{"compound": "Ga5In2Sb7", "space_group": "R3m, no. 160", "system": "neutral Ga-site vacancy (site 4 of 5), periodic cell with 42 atoms", "method": "GGA-PBEsol", "remark": "doubtful: the moment doesn't fit the electron count, so bands are partly filled on this k-mesh", "total spin magnetic moment of the cell [Bohr magnetons]": 0.556, "maximum site-projected spin moment [Bohr magnetons]": 0.063}
{"compound": "PbCuK2N6O12", "space_group": "Fmmm, no. 69", "system": "neutral K-site vacancy, periodic cell with 44 atoms", "method": "HSE", "total spin magnetic moment of the cell [Bohr magnetons]": 3}
{"compound": "Ga3PdSc4", "space_group": "P4/mmm, no. 123", "method": "HSE", "remark": "doubtful: it includes the strain energy of another functional's geometry", "E_f [eV per atom]": -0.75}
{"compound": "L11 PtCu", "space_group": "R-3m", "system": "Pb substituting for Pt, 1 in 16", "method": "r2SCAN+rVV10", "ΔE_sub [eV]": 1.49}
{"compound": "Ir3Pt", "space_group": "R-3m", "system": "(11-20) surface, 8.2 Å film", "method": "GGA-PBEsol", "specific surface energy [J m-2]": 3.02}
{"compound": "Sc6Mg3O", "space_group": "R-3m, no. 166", "system": "neutral Sc antisite on the Mg site, periodic cell with 40 atoms", "method": "HSE", "mean density of states in a window of roughly ±0.4 eV centred on EF [states/eV per atom]": 0.938}
{"compound": "Sc5Y3N8", "space_group": "Cm, no. 8", "system": "As-on-N substitution (site 4 of 8), substitution level 1/16", "method": "r²SCAN", "lattice parameter a [Å]": 21.85, "b [Å]": 3.351, "c lattice constant [Å]": 5.783, "⟨d⟩ from the doped site to its 6 NNs [Å]": 2.516, "ΔV/V (per-atom volumes) [%]": 4.571}
{"compound": "V3Te", "space_group": "Pm-3n", "method": "r²SCAN", "mean density of states in a window of roughly ±0.4 eV centred on EF [states/eV per atom]": 0.616, "modulus of rigidity (Hill average) [GPa]": 106.2, "VRH-averaged elastic modulus E [GPa]": 268.7, "C11 [GPa]": 365.2, "C12 [GPa]": 103.5, "C44 [GPa]": 92.29}